First-principles data

RbZnF₃ (rubidium zinc fluoride) [Pm3̄m], constrained to the RbCdF₃ lattice | PBEsol | lowest optical phonon at the zone centre (negative if imaginary): -112.4 cm⁻¹ | mean electronic relative permittivity: 2.507 | long-wavelength refractive index (mean over directions): 1.583 | birefringence (extraordinary less ordinary index): 0.000
Hf4SO7 [P1], +2% uniaxial strain along [010], other dimensions held | HSE06@PBE | calculated smallest direct gap: 4.815 eV
TaVO₅ (tantalum vanadium oxide) [I4mm] | r2SCAN | density: 4.352 g/cm³ | mean distance to the nearest neighbour: 1.800 Å | lattice constant a: 5.102 Å | lattice constant c: 9.143 Å | mean distance from the V site to its 5 nearest neighbours: 1.793 Å
YAlO₃ (yttrium orthoaluminate) [R3̄c], -2.4% strain applied along the [0001] axis | PBE | energy relative to the unstrained cell: 6.114 meV/atom | uniaxial stress, positive in tension: -7.938 GPa
intermetallic CrFeCoAg [F4̄3m] | PET-OMat-S (machine-learned potential) (remark: without LO-TO splitting) | highest zone-center phonon: 219 cm-1
MoNbTi₂O₈ (molybdenum niobium titanium oxide) [C2/m], pressurized to 4 GPa | PBEsol | volume: 11 Å³/atom
Fe2Co3Pt [Cmmm] | PET-OMat-S (machine-learned potential) (remark: without LO-TO splitting) | highest zone-center phonon: 273 cm-1
Pt₆GeSi₂ [P6̄], -1% strain applied along the [0001] axis | r2SCAN | mean transverse strain: 0.371 %